Simulation summary

At the r2SCAN on HSE06 geometries level, C on O's site next to Cl on O's site in monoclinic ZrO2 (P21/c) (charge 0, spin 1/2, on the O site with 4 Zr at a mean 2.21 Å and the O site with 3 Zr at a mean 2.09 Å, about C1 symmetry, nucleus: C with 4 Zr at 2.20 to 2.31 Å and 1 Cl at 2.49 Å, part of the defect and with the most spin) (remark: this charge is never the stable one) shows a net spin on the atom (in its Voronoi cell) of 0.647 electrons.
At the PBEsol on HSE06 geometries level, In on Si's site next to interstitial Cr in diamond cubic Si (Fd-3m) (charge 0, spin 5/2, about C3v symmetry, nucleus: In with 4 Si at 2.45 to 2.60 Å and 1 Cr at 2.64 Å, part of the defect, 2.64 Å from the atom with the most spin) shows a net spin on the atom (in its Voronoi cell) of 0.075 electrons.
According to r2SCAN on HSE06 geometries, the Pd_Hf defect in monoclinic hafnia (P2_1/c) (charge -1, spin 1/2, about C1 symmetry, nucleus: Pd with 6 O at 1.97 to 2.24 Å, part of the defect and with the most spin) has a net spin on the atom (in its Voronoi cell) of 0.650 electrons.
At the r2SCAN on HSE06 geometries level, the Fe_Ga–Cl_O complex in monoclinic gallium(III) oxide (charge +1, spin 5/2, on the O site with 3 Ga at a mean 1.91 Å and the Ga site with 6 O at a mean 2.00 Å, about C1 symmetry, nucleus: Fe with 5 O at 1.93 to 2.13 Å and 1 Cl at 2.40 Å, part of the defect and with the most spin) shows a net spin on the atom (in its Voronoi cell) of 4.160 electrons.
At the DD-PBE0 on HSE06 geometries level, the Pt_Si defect in zinc-blende Si0.5Ge0.5 (an ordered alloy, charge +1, spin 1/2, about C3v symmetry, nucleus: Ge with 4 Si at 2.40 Å, 6.01 Å from the atom with the most spin, mean of 3 alike) (remark: sensitive to the k-mesh) shows a net spin on the atom (in its Voronoi cell) of 0.026 electrons.
According to PBEsol on HSE06 geometries, Mn on Si's site in Si2N2O (Cmc21) (charge 0, spin 3/2, about C1 symmetry, nucleus: Si with 1 O at 1.62 Å and 3 N at 1.70 to 1.73 Å, 3.02 Å from the atom with the most spin) has a net spin on the atom (in its Voronoi cell) of 0.017 electrons.
At the HSE level, the O_i–Y_La complex in hexagonal lanthana (P-3m1) (charge -1, spin 1/2, about Cs symmetry, nucleus: La with 7 O at 2.38 to 2.84 Å, 3.55 Å from the atom with the most spin, mean of 2 alike) (remark: this charge is never the stable one) shows a net spin on the atom (in its Voronoi cell) of -0.003 electrons, a net d spin on the atom (in its PAW sphere) of -0.002 electrons and a net f spin on the atom (in its PAW sphere) of -0.001 electrons.
According to r2SCAN on HSE06 geometries, B on C's site next to interstitial F in 4H-SiC (P63mc) (4H polytype, charge -1, spin 1/2, on the quasi-cubic site of C, about Cs symmetry, nucleus: C with 4 Si at 1.86 to 1.93 Å, 4.49 Å from the atom with the most spin) (remark: this charge is never the stable one) has a net spin on the atom (in its Voronoi cell) of 0.015 electrons.
According to DD-PBE0 on HSE06 geometries, the Zr_Al–Si_Al complex in wurtzite aluminum nitride (charge 0, spin 1, about C1 symmetry, nucleus: Zr with 5 N at 2.12 to 2.67 Å, part of the defect and with the most spin) has a net spin on the atom (in its Voronoi cell) of 1.058 electrons.
At the PBEsol on HSE06 geometries level, the Sc_Hf defect in ordered Hf0.5Zr0.5O2 (Pc) (polar orthorhombic phase, Hf and Zr in alternate (001) planes, charge 0, spin 1/2, about C1 symmetry, nucleus: Hf with 7 O at 2.03 to 2.25 Å, 2.25 Å from the atom with the most spin) (remark: a lower, rearranged state exists) shows a net spin on the atom (in its Voronoi cell) of -0.009 electrons.
According to HSE, the Hf_Al–F_O complex in alpha-aluminum oxide (R-3c) (charge +1, spin 1/2, about C1 symmetry, nucleus: Hf with 5 O at 1.99 to 2.12 Å and 1 F at 2.10 Å, part of the defect and with the most spin) has a net spin on the atom (in its Voronoi cell) of 0.535 electrons, a net s spin on the atom (in its PAW sphere) of 0.005 electrons, a net p spin on the atom (in its PAW sphere) of 0.006 electrons and a net d spin on the atom (in its PAW sphere) of 0.510 electrons.
At the PBEsol on HSE06 geometries level, the Cu_i–Sn_Si complex in α-quartz silicon dioxide (P3_221) (charge +2, spin 1/2, about C1 symmetry, nucleus: Si with 4 O at 1.57 to 1.68 Å, 2.75 Å from the atom with the most spin) shows a net spin on the atom (in its Voronoi cell) of -0.001 electrons.
According to HSE, the Ta_Sn–Ga_Sn complex in tetragonal rutile stannic oxide (charge +1, spin 1/2, about Cs symmetry, nucleus: Sn with 6 O at 2.03 to 2.21 Å, 2.21 Å from the atom with the most spin) has a net spin on the atom (in its Voronoi cell) of -0.006 electrons, a net s spin on the atom (in its PAW sphere) of -0.003 electrons, a net p spin on the atom (in its PAW sphere) of -0.006 electrons, a net d spin on the atom (in its PAW sphere) of -0.003 electrons and a net f spin on the atom (in its PAW sphere) of 0.001 electrons.
According to PBEsol on HSE06 geometries, Si on Hf's site next to Y on Hf's site in HfSiO4 (I41/amd) (charge 0, spin 1/2, about Cs symmetry, nucleus: Si with 4 O at 1.59 to 1.65 Å, 3.1 Å from the atom with the most spin) (remark: a lower, rearranged state exists) has a net spin on the atom (in its Voronoi cell) of -0.002 electrons.
At the PBEsol on HSE06 geometries level, the N_O–Hf_Y complex in cubic yttria (Ia-3) (charge -1, spin 1/2, on the Y site with 6 O at a mean 2.28 Å, about C1 symmetry, nucleus: Y with 6 O at 2.24 to 2.38 Å, 3.81 Å from the atom with the most spin) shows a net spin on the atom (in its Voronoi cell) of 0.116 electrons.
At the HSE level, the Ir_i defect in zinc-blende gallium(III) arsenide (F-43m) (charge +2, spin 1/2, about Cs symmetry, nucleus: Ir with 4 As at 2.42 to 2.46 Å and 1 Ga at 2.43 Å, part of the defect and with the most spin) shows a net spin on the atom (in its Voronoi cell) of 0.482 electrons, a net s spin on the atom (in its PAW sphere) of 0.025 electrons, a net p spin on the atom (in its PAW sphere) of 0.014 electrons, a net d spin on the atom (in its PAW sphere) of 0.362 electrons and a net f spin on the atom (in its PAW sphere) of -0.001 electrons.
According to r2SCAN on HSE06 geometries, the Si_N–Al_Si complex in β-silicon nitride (P6_3/m) (charge +1, spin 1/2, on the N site with 3 Si at a mean 1.73 Å, about C1 symmetry, nucleus: Si with 4 N at 1.71 to 1.76 Å, 4.13 Å from the atom with the most spin) (remark: this charge is never the stable one) has a net spin on the atom (in its Voronoi cell) of 0.008 electrons.
At the r2SCAN on HSE06 geometries level, the S_O–Cu_Zn complex in wurtzite zinc(II) oxide (charge 0, spin 1/2, about Cs symmetry, nucleus: O with 4 Zn at 1.97 to 1.98 Å, 5.4 Å from the atom with the most spin) shows a net spin on the atom (in its Voronoi cell) of 0.011 electrons.
According to HSE, the Ni_Ti defect in rutile (titania) (charge -1, spin 1/2, about C2h symmetry, nucleus: Ni with 6 O at 1.91 to 2.05 Å, part of the defect and with the most spin) has a net spin on the atom (in its Voronoi cell) of 0.965 electrons, a net s spin on the atom (in its PAW sphere) of 0.006 electrons, a net p spin on the atom (in its PAW sphere) of 0.003 electrons and a net d spin on the atom (in its PAW sphere) of 0.948 electrons.
At the r2SCAN on HSE06 geometries level, the Mn_Ge defect in diamond-cubic germanium (Fd-3m) (at the measured lattice, charge -2, spin 5/2, about Td symmetry, nucleus: Mn with 4 Ge at 2.45 to 2.46 Å, part of the defect and with the most spin) shows a net spin on the atom (in its Voronoi cell) of 4.438 electrons.
According to DD-PBE0 on HSE06 geometries, the Ru_Ga defect in 3C-gallium(III) phosphide (charge -1, spin 1, about C3v symmetry, nucleus: P with 1 Ru at 2.27 Å and 3 Ga at 2.36 to 2.37 Å, 2.27 Å from the atom with the most spin) (remark: the ground state is unsure) has a net spin on the atom (in its Voronoi cell) of 0.031 electrons.
At the DD-PBE0 on HSE06 geometries level, the Ge_P defect in cubic indium(III) phosphide (F-43m) (charge 0, spin 1/2, about C1 symmetry, nucleus: P with 4 In at 2.55 to 2.57 Å, 4.25 Å from the atom with the most spin) (remark: sensitive to the k-mesh) shows a net spin on the atom (in its Voronoi cell) of 0.043 electrons.
According to PBEsol on HSE06 geometries, the Mo_Ti defect in antiferrodistortive STO (charge 0, spin 1, about C4h symmetry, nucleus: Mo with 6 O at 1.96 to 2.02 Å, part of the defect and with the most spin) (remark: some of the distortion may be the host's own) has a net spin on the atom (in its Voronoi cell) of 0.878 electrons.
According to r2SCAN on HSE06 geometries, the Sc_Ga–B_Ga complex in wurtzite gallium(III) nitride (P6_3mc) (charge +1, spin 1/2, about Cs symmetry, nucleus: Sc with 4 N at 2.05 to 2.16 Å, part of the defect, 3.17 Å from the atom with the most spin) has a net spin on the atom (in its Voronoi cell) of -0.001 electrons.